We ran transition-state theory on rev-vdW-DF2//r2SCAN+rVV10 on (ethylcyclopentadienyl)(pyrrolyl)ruthenium adsorbed on a full inhibitor layer of acetylacetone (enol) (bound by Hacac + NH2* → C5H7O2* + NH3; 3.4 per nm²) on amorphous Si₃N₄ with surface densities of 4.3 NH₂ and 4.3 NH per nm² (1.16 nm² cell) (remark: not checked against measurements; one patch of a glass that a learned potential made; the slab has a lower form; with estimated vibrations) and found that its Arrhenius activation energy of molecular desorption at 250 °C is 0.53 eV, its log10 of the rate coefficient for molecular desorption in s⁻¹ at 150 °C is 11.6 and its log10 of the rate coefficient for molecular desorption in s⁻¹ at 250 °C is 12.9. When Mo(C6H6)2 adsorbed on a full inhibitor layer of acetylacetone (enol) (bound by Hacac → C5H7O2* + ½ H2; 2.7 per nm²) on clean W(110) surface (1.48 nm² cell) is calculated with transition-state theory on rev-vdW-DF2//r2SCAN+rVV10 (remark: not checked against measurements; a structure isn't fully relaxed; with estimated vibrations), the Arrhenius activation energy of molecular desorption at 250 °C is 0.44 eV, the log10 of the rate coefficient for molecular desorption in s⁻¹ at 150 °C is 11.1, the log10 of the rate coefficient for molecular desorption in s⁻¹ at 250 °C is 12.2 and the log10 of the rate coefficient for molecular desorption in s⁻¹ at 350 °C is 12.8. When H2O adsorbed on a full inhibitor layer of butylphosphonic acid (bound by BuPO3H2 + OH* → PC4H10O3* + H2O; 3.4 per nm²) on amorphous SiO₂ film surface with an areal OH density of 4.1/nm² (1.45 nm² cell) is calculated with transition-state theory on r2SCAN+rVV10 (remark: this method missed its lab check on layers' densities and losses; one patch of a glass that a learned potential made; the slab has a lower form), the Arrhenius activation energy of molecular desorption at 250 °C is 0.78 eV, the log10 of the attempt frequency for molecular desorption in s⁻¹ at 250 °C is 16.1, the log10 of the rate coefficient for molecular desorption in s⁻¹ at 150 °C is 6.8, the log10 of the rate coefficient for molecular desorption in s⁻¹ at 250 °C is 8.6, the log10 of the rate coefficient for molecular desorption in s⁻¹ at 350 °C is 9.8 and the log10 of the rate coefficient for molecular desorption in s⁻¹ at 450 °C is 10.7. We ran transition-state theory on r2SCAN+rVV10 on HfCl4 adsorbed on a full inhibitor layer of 1,3-dimethylimidazol-2-ylidene (bound by IMe → C5H7N2* + ½ H2; 3.8 per nm²) on clean Ru(0001) surface (1.57 nm² cell) (remark: not checked against measurements; with estimated vibrations) and found that its Arrhenius activation energy of molecular desorption at 250 °C is 0.40 eV, its log10 of the attempt frequency for molecular desorption in s⁻¹ at 250 °C is 16.5, its log10 of the rate coefficient for molecular desorption in s⁻¹ at 150 °C is 11.7 and its log10 of the rate coefficient for molecular desorption in s⁻¹ at 250 °C is 12.6. We ran transition-state theory on r2SCAN+rVV10 on CF3COOH adsorbed on bare Mo(110) (1.12 nm² cell) and found that its Arrhenius activation energy of molecular desorption at 250 °C is 2.34 eV, its log10 of the attempt frequency for molecular desorption in s⁻¹ at 250 °C is 18.5, its log10 of the rate coefficient for molecular desorption in s⁻¹ at 150 °C is -9.4, its log10 of the rate coefficient for molecular desorption in s⁻¹ at 250 °C is -4.1, its log10 of the rate coefficient for molecular desorption in s⁻¹ at 350 °C is -0.5 and its log10 of the rate coefficient for molecular desorption in s⁻¹ at 450 °C is 2.1. When MoCl5 adsorbed on a full inhibitor layer of 1,3-diisopropylimidazol-2-ylidene (bound by IiPr → IiPr*; 0.9 per nm²) on amorphous Al2O3 with 7.2 OH per nm² (1.11 nm² cell) is calculated with transition-state theory on r2SCAN+rVV10 (remark: not checked against measurements; one patch of a glass that a learned potential made; the slab has a lower form; with estimated vibrations), the Arrhenius activation energy of molecular desorption at 400 °C is 1.98 eV, the log10 of the attempt frequency for molecular desorption in s⁻¹ at 400 °C is 19.4, the log10 of the rate coefficient for molecular desorption in s⁻¹ at 250 °C is 0.4, the log10 of the rate coefficient for molecular desorption in s⁻¹ at 400 °C is 4.6 and the log10 of the rate coefficient for molecular desorption in s⁻¹ at 550 °C is 7.3. When bis(ethylcyclopentadienyl)ruthenium adsorbed on a full inhibitor layer of butylphosphonic acid (bound by BuPO3H2 + OH* → PC4H10O3* + H2O; 4.5 per nm²), less one molecule per cell, on hydroxylated (1̄11) surface of monoclinic ZrO₂, with 4.5 bridging OH groups per nm² (1.33 nm² cell) is calculated with transition-state theory on r2SCAN+rVV10 (remark: not checked against measurements; the reference layer relaxed to a lower form; with estimated vibrations), the Arrhenius activation energy of molecular desorption at 250 °C is 0.85 eV, the log10 of the attempt frequency for molecular desorption in s⁻¹ at 250 °C is 18.2, the log10 of the rate coefficient for molecular desorption in s⁻¹ at 150 °C is 8.0, the log10 of the rate coefficient for molecular desorption in s⁻¹ at 250 °C is 10.0 and the log10 of the rate coefficient for molecular desorption in s⁻¹ at 350 °C is 11.3. We ran transition-state theory on optB88-vdW//r2SCAN+rVV10 on HfCl4 adsorbed on a full inhibitor layer of butylphosphonic acid (bound by BuPO3H2 + OH* → PC4H10O3* + H2O; 3.3 per nm²), less one molecule per cell, on amorphous HfO₂ film surface with an areal OH density of 6.7/nm² (1.19 nm² cell) (remark: not checked against measurements; one patch of a glass that a learned potential made; with estimated vibrations) and found that its Arrhenius activation energy of molecular desorption at 250 °C is 1.81 eV, its log10 of the rate coefficient for molecular desorption in s⁻¹ at 150 °C is -3.4, its log10 of the rate coefficient for molecular desorption in s⁻¹ at 250 °C is 0.8 and its log10 of the rate coefficient for molecular desorption in s⁻¹ at 350 °C is 3.6. We ran transition-state theory on optB88-vdW//r2SCAN+rVV10 on H2 adsorbed on a full inhibitor layer of pyrrole (bound by pyrrole → C4H4N* + ½ H2; 4.0 per nm²) on clean Cu(111) surface (1.48 nm² cell) (remark: r2SCAN+rVV10 missed its lab check on layers' densities and losses) and found that its Arrhenius activation energy of molecular desorption at 250 °C is 0.00 eV, its log10 of the rate coefficient for molecular desorption in s⁻¹ at 150 °C is 12.0, its log10 of the rate coefficient for molecular desorption in s⁻¹ at 250 °C is 12.0, its log10 of the rate coefficient for molecular desorption in s⁻¹ at 350 °C is 12.0 and its log10 of the rate coefficient for molecular desorption in s⁻¹ at 450 °C is 12.0. We ran transition-state theory on rev-vdW-DF2//r2SCAN+rVV10 on MoCl5 adsorbed on a full inhibitor layer of aniline (bound by aniline + OH* → C6H6N* + H2O; 2.7 per nm²) on amorphous TiO2 with 4.1 OH per nm² (1.46 nm² cell) (remark: not checked against measurements; its electronic state is in doubt; one patch of a glass that a learned potential made; with estimated vibrations) and found that its Arrhenius activation energy of molecular desorption at 400 °C is 1.08 eV, its log10 of the rate coefficient for molecular desorption in s⁻¹ at 250 °C is 8.2, its log10 of the rate coefficient for molecular desorption in s⁻¹ at 400 °C is 10.5 and its log10 of the rate coefficient for molecular desorption in s⁻¹ at 550 °C is 12.0. When MoCl5 adsorbed on a full inhibitor layer of ethanol (bound by EtOH → C2H5O* + ½ H2; 6.7 per nm²), less one molecule per cell, on clean TiN(100) (1.78 nm² cell) is calculated with transition-state theory on optB88-vdW//r2SCAN+rVV10 (remark: not checked against measurements; with estimated vibrations), the Arrhenius activation energy of molecular desorption at 400 °C is 2.34 eV, the log10 of the rate coefficient for molecular desorption in s⁻¹ at 250 °C is -3.3, the log10 of the rate coefficient for molecular desorption in s⁻¹ at 400 °C is 1.8 and the log10 of the rate coefficient for molecular desorption in s⁻¹ at 550 °C is 4.9. When bis(ethylbenzene)molybdenum adsorbed on Si(100)-(2×1), with one H on each dimer atom (1.18 nm² cell) is calculated with transition-state theory on HSE06-D3(BJ)//r2SCAN+rVV10 (remark: not checked against measurements; a structure isn't fully relaxed; an electron probably moves on adsorption; crowded by its periodic images), the Arrhenius activation energy of molecular desorption at 250 °C is 0.78 eV, the log10 of the rate coefficient for molecular desorption in s⁻¹ at 150 °C is 8.4, the log10 of the rate coefficient for molecular desorption in s⁻¹ at 250 °C is 10.2, the log10 of the rate coefficient for molecular desorption in s⁻¹ at 350 °C is 11.4 and the log10 of the rate coefficient for molecular desorption in s⁻¹ at 450 °C is 12.3.